tetragonal CuScGeS4 (I-4, #82) | PBEsol | bulk modulus K: 38 GPa